crystal  space group  method  result  experiment
WMoO6  Pmn21  r2SCAN0  calculated direct gap E$_g$,dir 4.447 eV  -
LaAlO$_3$  Imma, orthorhombic  LAK  formation energy from the elements -3.67 eV/atom  LaAlO3 (perovskite, R-3c): formation enthalpy = -1801.6 kJ/mol, or -3.7345 eV/atom (298 K)